| Compound | Space group | Theory | Result |
|---|---|---|---|
| ZrPd2Bi | P4/mmm | r2SCAN meta-GGA | imaginary dielectric function ε_2 (interband only) at 0.5 eV 28; imaginary dielectric function ε_2 (interband only) at 0.75 eV 21; imaginary dielectric function ε_2 (interband only) at 1 eV 19; imaginary dielectric function ε_2 (interband only) at 1.25 eV 21; imaginary dielectric function ε_2 (interband only) at 1.5 eV 26; imaginary dielectric function ε_2 (interband only) at 2 eV 18 |
| Fe5Co | P-3m1 | r2SCAN meta-GGA | imaginary dielectric function ε_2 (interband only) at 3 eV 16; imaginary dielectric function ε_2 (interband only) at 5 eV 6.0 |
| Zn8Ga2Al | C2/m | r2SCAN meta-GGA | imaginary dielectric function ε_2 (interband only) at 0.5 eV 102; imaginary dielectric function ε_2 (interband only) at 0.75 eV 81; imaginary dielectric function ε_2 (interband only) at 1 eV 55; imaginary dielectric function ε_2 (interband only) at 1.25 eV 43; imaginary dielectric function ε_2 (interband only) at 1.5 eV 37; imaginary dielectric function ε_2 (interband only) at 2 eV 31 |
| ZrMoN2 | Pnma | r2SCAN meta-GGA | imaginary dielectric function ε_2 (interband only) at 0.5 eV 51; imaginary dielectric function ε_2 (interband only) at 0.75 eV 19; imaginary dielectric function ε_2 (interband only) at 1 eV 15; imaginary dielectric function ε_2 (interband only) at 1.25 eV 12; imaginary dielectric function ε_2 (interband only) at 1.5 eV 11; imaginary dielectric function ε_2 (interband only) at 2 eV 13 |
| Ni3Sb2Se2 | C2/m | r2SCAN meta-GGA | imaginary dielectric function ε_2 (interband only) at 3 eV 12; imaginary dielectric function ε_2 (interband only) at 5 eV 7.0 |
| Sr3La3MgTe8 | R-3m | r2SCAN+rVV10 | imaginary dielectric function ε_2 (interband only) at 3 eV 6.1; imaginary dielectric function ε_2 (interband only) at 5 eV 7.3 |
| CoTeSe | P3m1 | r2SCAN+rVV10 | imaginary dielectric function ε_2 (interband only) at 0.5 eV 27; imaginary dielectric function ε_2 (interband only) at 0.75 eV 25; imaginary dielectric function ε_2 (interband only) at 1 eV 33; imaginary dielectric function ε_2 (interband only) at 1.25 eV 21; imaginary dielectric function ε_2 (interband only) at 1.5 eV 15; imaginary dielectric function ε_2 (interband only) at 2 eV 20 |
| MgCo4Sn6 | I-42m | r2SCAN meta-GGA | imaginary dielectric function ε_2 (interband only) at 3 eV 21; imaginary dielectric function ε_2 (interband only) at 5 eV 12 |
| LaNi2Si2N | I4/mmm | r2SCAN meta-GGA | imaginary dielectric function ε_2 (interband only) at 0.5 eV 25; imaginary dielectric function ε_2 (interband only) at 0.75 eV 29; imaginary dielectric function ε_2 (interband only) at 1 eV 31; imaginary dielectric function ε_2 (interband only) at 1.25 eV 13; imaginary dielectric function ε_2 (interband only) at 1.5 eV 9.2; imaginary dielectric function ε_2 (interband only) at 2 eV 7.5 |
| Ti2TaZn | P4/mmm | r2SCAN meta-GGA | imaginary dielectric function ε_2 (interband only) at 0.5 eV 50; imaginary dielectric function ε_2 (interband only) at 0.75 eV 40; imaginary dielectric function ε_2 (interband only) at 1 eV 41; imaginary dielectric function ε_2 (interband only) at 1.25 eV 31; imaginary dielectric function ε_2 (interband only) at 1.5 eV 19; imaginary dielectric function ε_2 (interband only) at 2 eV 21 |
| Ca3Rh2Zn3 | Cmcm | r2SCAN meta-GGA | imaginary dielectric function ε_2 (interband only) at 0.5 eV 82; imaginary dielectric function ε_2 (interband only) at 0.75 eV 42; imaginary dielectric function ε_2 (interband only) at 1 eV 36; imaginary dielectric function ε_2 (interband only) at 1.25 eV 23; imaginary dielectric function ε_2 (interband only) at 1.5 eV 21; imaginary dielectric function ε_2 (interband only) at 2 eV 13 |
| Ca2Ni3Ga2 | C2/m | r2SCAN meta-GGA | imaginary dielectric function ε_2 (interband only) at 3 eV 10; imaginary dielectric function ε_2 (interband only) at 5 eV 4.2 |
| Ca3Pt2Ga4 | C2/m | r2SCAN meta-GGA | imaginary dielectric function ε_2 (interband only) at 3 eV 8.4; imaginary dielectric function ε_2 (interband only) at 5 eV 5.6 |
| Nb2Ru5Si | Pbam | r2SCAN meta-GGA | imaginary dielectric function ε_2 (interband only) at 0.5 eV 64; imaginary dielectric function ε_2 (interband only) at 0.75 eV 44; imaginary dielectric function ε_2 (interband only) at 1 eV 34; imaginary dielectric function ε_2 (interband only) at 1.25 eV 33; imaginary dielectric function ε_2 (interband only) at 1.5 eV 29; imaginary dielectric function ε_2 (interband only) at 2 eV 28 |
| La4Cu2Ag5 | P2/m | r2SCAN meta-GGA | imaginary dielectric function ε_2 (interband only) at 3 eV 8.2; imaginary dielectric function ε_2 (interband only) at 5 eV 4.9 |
| LaAcCuS4 | P21/m | r2SCAN meta-GGA | imaginary dielectric function ε_2 (interband only) at 3 eV 2.9; imaginary dielectric function ε_2 (interband only) at 5 eV 7.6 |